Formula	System	Functional	Remark	Result
a regular Al-O bond near the interface of amorphous HfO2 on amorphous Al2O3	0.3 Å into the amorphous Al2O3 from interface 2, total charge 0, reaction: among the atoms of Al-O + H2, a step that breaks H-H and forms Hf-H, Hf-H and O-H	HISS	one path at one site in one model; not checked against measurements	initial-state energy relative to the isolated neutral site and gas-phase H<sub>2</sub> 0.58 eV; ΔE<sub>FS</sub> vs. neutral site + H<sub>2</sub>(g) 1.40 eV
oxygen vacancy near the Al<sub>2</sub>O<sub>3</sub>/GaN(0001) interface	0.8 Å into the amorphous Al2O3 from interface 1, the Ga face, (0001), of GaN against Al2O3, total charge 0, reaction: the O vacancy + H2 → 2 H on its cations	HISS	one path at one site in one model; not checked against measurements	initial-state energy relative to the isolated neutral site and gas-phase H<sub>2</sub> 0.77 eV; E<sub>TS</sub> relative to neutral site + H<sub>2</sub>(g) 2.11 eV; ΔE<sub>FS</sub> vs. neutral site + H<sub>2</sub>(g) -0.26 eV
an O vacancy near the interface of amorphous HfO2 on amorphous In3GaZn2O8	2.9 Å into the amorphous In3GaZn2O8 from interface 1, total charge 0, reaction: the O vacancy + H2 → 2 H on its cations	RPBE	one path at one site in one model; the reactants have a lower arrangement; not checked against measurements	initial-state energy relative to the isolated neutral site and gas-phase H<sub>2</sub> 1.39 eV
an O vacancy near the interface of SiO2 on the polar faces of 4H-SiC	5.2 Å into the amorphous SiO2 from interface 1, the Si face, (0001), of 4H-SiC against SiO2, total charge 0, reaction: Si-Si + H2 → Si-H + H-Si	r²SCAN	one path at one site in one model; not checked against measurements	initial-state energy relative to the isolated neutral site and gas-phase H<sub>2</sub> 0.08 eV; E<sub>TS</sub> relative to neutral site + H<sub>2</sub>(g) 2.08 eV; ΔE<sub>FS</sub> vs. neutral site + H<sub>2</sub>(g) -1.19 eV
regular Si-O bond near the interface of monoclinic HfO2(001) on amorphous SiO2	0.6 Å into the amorphous SiO2 from interface 1, total charge 0, reaction: Si-O + H2 → Si-H + H-O	HISS	one path at one site in one model; the bonds that change differ from those named; may include a change elsewhere in the stack; not checked against measurements	initial-state energy relative to the isolated neutral site and gas-phase H<sub>2</sub> 0.01 eV; ΔE<sub>FS</sub> vs. neutral site + H<sub>2</sub>(g) 1.04 eV
an O vacancy near the interface of amorphous SiO2 on amorphous InGaZnO4 (model 2)	6.6 Å into the amorphous InGaZnO4 from interface 1, total charge 0, reaction: the O vacancy + H2 → 2 H on its cations	r²SCAN	one path at one site in one model; not checked against measurements	initial-state energy relative to the isolated neutral site and gas-phase H<sub>2</sub> 0.51 eV; E<sub>TS</sub> relative to neutral site + H<sub>2</sub>(g) 1.64 eV; ΔE<sub>FS</sub> vs. neutral site + H<sub>2</sub>(g) -0.19 eV
missing O atom near the interface of a SiO<sub>2</sub> film on Si(001)	0.0 Å into the Si from interface 1, total charge 0, reaction: Si-Si + H2 → Si-H + H-Si	HSE	one path at one site in one model; the reactants have a lower arrangement; not checked against measurements	initial-state energy relative to the isolated neutral site and gas-phase H<sub>2</sub> 0.86 eV
oxygen vacancy near the a-HfO<sub>2</sub>/a-InGaZnO<sub>4</sub> interface	0.5 Å into the amorphous InGaZnO4 from interface 2, total charge 0, reaction: the O vacancy + H2 → 2 H on its cations	HSE	one path at one site in one model; the H2 is bound to the site; the reactants have a lower arrangement; not checked against measurements	initial-state energy relative to the isolated neutral site and gas-phase H<sub>2</sub> 1.29 eV
near-interface regular Al–O bond, a-Al<sub>2</sub>O<sub>3</sub> on a-InGa<sub>3</sub>Zn<sub>2</sub>O<sub>8</sub>	0.8 Å into the amorphous Al2O3 from interface 2, total charge 0, reaction: Al-O + H2 → Al-H + H-O	r²SCAN	one path at one site in one model; not checked against measurements	initial-state energy relative to the isolated neutral site and gas-phase H<sub>2</sub> 0.98 eV; E<sub>TS</sub> relative to neutral site + H<sub>2</sub>(g) 1.26 eV; ΔE<sub>FS</sub> vs. neutral site + H<sub>2</sub>(g) 1.11 eV
a regular Si-N bond near the interface of Si3N4 on Si(001)	0.5 Å into the Si from interface 1, total charge 0, reaction: Si-N + H2 → Si-H + H-N	RPBE	one path at one site in one model; not checked against measurements	initial-state energy relative to the isolated neutral site and gas-phase H<sub>2</sub> 0.54 eV; E<sub>TS</sub> relative to neutral site + H<sub>2</sub>(g) 1.96 eV; ΔE<sub>FS</sub> vs. neutral site + H<sub>2</sub>(g) 0.62 eV
a regular Al-O bond near the interface of amorphous Al2O3 on bixbyite In2O3(001)	0.4 Å into the amorphous Al2O3 from interface 1, total charge 0, reaction: Al-O + H2 → Al-H + H-O	HSE	one path at one site in one model; the bonds that change differ from those named; not checked against measurements	initial-state energy relative to the isolated neutral site and gas-phase H<sub>2</sub> 1.09 eV; E<sub>TS</sub> relative to neutral site + H<sub>2</sub>(g) 2.29 eV; ΔE<sub>FS</sub> vs. neutral site + H<sub>2</sub>(g) 2.14 eV
oxygen vacancy near the a-Al<sub>2</sub>O<sub>3</sub>/a-InGaZnO<sub>4</sub> interface	2.4 Å into the amorphous InGaZnO4 from interface 1, total charge 0, reaction: the O vacancy + H2 → 2 H on its cations	r²SCAN	one path at one site in one model; the H2 is bound to the site; may include a change elsewhere in the stack; the start is hardly a minimum; the reactants have a lower arrangement; not checked against measurements	initial-state energy relative to the isolated neutral site and gas-phase H<sub>2</sub> 1.04 eV
regular Hf-O bond near the interface of amorphous HfO2 on monolayer MoS2	2.1 Å into the amorphous HfO2 from interface 1, total charge 0, reaction: Hf-O + H2 → Hf-H + H-O	r²SCAN+rVV10	one path at one site in one model; not checked against measurements	initial-state energy relative to the isolated neutral site and gas-phase H<sub>2</sub> 0.38 eV; E<sub>TS</sub> relative to neutral site + H<sub>2</sub>(g) 0.98 eV; ΔE<sub>FS</sub> vs. neutral site + H<sub>2</sub>(g) 0.82 eV
O vacancy near the interface of orthorhombic Hf<sub>0.5</sub>Zr<sub>0.5</sub>O<sub>2</sub>(100) on amorphous SiO<sub>2</sub>	5.0 Å into the amorphous SiO2 from interface 1, total charge 0, reaction: Si-Si + H2 → Si-H + H-Si	HSE	one path at one site in one model; may include a change elsewhere in the stack; not checked against measurements	initial-state energy relative to the isolated neutral site and gas-phase H<sub>2</sub> 0.04 eV; E<sub>TS</sub> relative to neutral site + H<sub>2</sub>(g) 2.13 eV; ΔE<sub>FS</sub> vs. neutral site + H<sub>2</sub>(g) -0.68 eV
an O vacancy near the interface of HfO2/SiO2 on Si(110)	1.2 Å into the amorphous SiO2 from interface 1, the upper (110) face of Si against SiO2, total charge 0, reaction: Si-Si + H2 → Si-H + H-Si	r²SCAN+rVV10	one path at one site in one model; not checked against measurements	initial-state energy relative to the isolated neutral site and gas-phase H<sub>2</sub> 0.38 eV; E<sub>TS</sub> relative to neutral site + H<sub>2</sub>(g) 1.72 eV; ΔE<sub>FS</sub> vs. neutral site + H<sub>2</sub>(g) -0.83 eV
oxygen vacancy near the a-Al<sub>2</sub>O<sub>3</sub>/a-In<sub>3</sub>GaZn<sub>2</sub>O<sub>8</sub> interface	2.4 Å into the amorphous In3GaZn2O8 from interface 2, total charge 0, reaction: the O vacancy + H2 → 2 H on its cations	r²SCAN+rVV10	one path at one site in one model; not checked against measurements	initial-state energy relative to the isolated neutral site and gas-phase H<sub>2</sub> 0.45 eV; E<sub>TS</sub> relative to neutral site + H<sub>2</sub>(g) 1.82 eV; ΔE<sub>FS</sub> vs. neutral site + H<sub>2</sub>(g) 0.94 eV
missing O atom near the interface of an Al<sub>2</sub>O<sub>3</sub> film on Si(001)	0.2 Å into the amorphous Al2O3 from interface 1, the upper (001) face of Si against Al2O3, total charge 0, reaction: among the atoms of the O vacancy + H2, a step that breaks Si-Si, Al-O, O-Al, O-Al and H-H and forms Si-H, Si-H, Si-H and Al-H	RPBE	one path at one site in one model; not checked against measurements	initial-state energy relative to the isolated neutral site and gas-phase H<sub>2</sub> 0.59 eV; ΔE<sub>FS</sub> vs. neutral site + H<sub>2</sub>(g) 1.22 eV
missing O atom near the interface of a GeO<sub>2</sub> film on Ge(001)	5.1 Å into the amorphous GeO2 from interface 2, total charge 0, reaction: Ge-Ge + H2 → Ge-H + H-Ge	r²SCAN	one path at one site in one model; may include a change elsewhere in the stack; not checked against measurements	initial-state energy relative to the isolated neutral site and gas-phase H<sub>2</sub> 0.00 eV; E<sub>TS</sub> relative to neutral site + H<sub>2</sub>(g) 1.54 eV; ΔE<sub>FS</sub> vs. neutral site + H<sub>2</sub>(g) -0.90 eV
regular Al-O bond near the interface of Al2O3 on Ge(001)	0.9 Å into the amorphous Al2O3 from interface 1, the upper (001) face of Ge against Al2O3, total charge 0, reaction: Al-O + H2 → Al-H + H-O	HSE	one path at one site in one model; not checked against measurements	initial-state energy relative to the isolated neutral site and gas-phase H<sub>2</sub> 0.14 eV; E<sub>TS</sub> relative to neutral site + H<sub>2</sub>(g) 2.34 eV; ΔE<sub>FS</sub> vs. neutral site + H<sub>2</sub>(g) 2.27 eV
S vacancy near the a-HfO<sub>2</sub>/monolayer-WS<sub>2</sub> interface	1.5 Å into the monolayer WS2 from interface 1, total charge 0, reaction: the S vacancy + H2 → 2 H on its cations	RPBE	one path at one site in one model; not checked against measurements	initial-state energy relative to the isolated neutral site and gas-phase H<sub>2</sub> 0.60 eV; E<sub>TS</sub> relative to neutral site + H<sub>2</sub>(g) 1.20 eV; ΔE<sub>FS</sub> vs. neutral site + H<sub>2</sub>(g) 0.14 eV
an O vacancy near the interface of amorphous HfO2 on amorphous InGa3Zn2O8	5.5 Å into the amorphous HfO2 from interface 2, total charge 0, reaction: the O vacancy + H2 → 2 H on its cations	RPBE	one path at one site in one model; the start was held apart, and is no minimum; the H2 is bound to the site; may include a change elsewhere in the stack; not checked against measurements	initial-state energy relative to the isolated neutral site and gas-phase H<sub>2</sub> 1.16 eV
O vacancy near the interface of SiO<sub>2</sub> on the polar faces of Al<sub>0.25</sub>Ga<sub>0.75</sub>N	1.0 Å into the amorphous SiO2 from interface 1, the metal face, (0001), of Al0.25Ga0.75N against SiO2, total charge 0, reaction: the O vacancy + H2 → 2 H on its cations	r²SCAN	one path at one site in one model; the reactants have a lower arrangement; not checked against measurements	initial-state energy relative to the isolated neutral site and gas-phase H<sub>2</sub> 0.56 eV
O vacancy near the interface of SiO2 on relaxed Si0.25Ge0.75(001)	0.1 Å into the Si0.25Ge0.75 from interface 1, total charge 0, reaction: Si-Si + H2 → Si-H + H-Si	r²SCAN	one path at one site in one model; the reactants have a lower arrangement; not checked against measurements	initial-state energy relative to the isolated neutral site and gas-phase H<sub>2</sub> 0.71 eV
regular Ga-O bond near the interface of amorphous Al2O3 on β-Ga2O3(-201)	1.8 Å into the β-Ga2O3 from interface 1, total charge 0, reaction: Ga-O + H2 → Ga-H + H-O	RPBE	one path at one site in one model; an end point may not be fully relaxed; the reactants have a lower arrangement; not checked against measurements	initial-state energy relative to the isolated neutral site and gas-phase H<sub>2</sub> 2.65 eV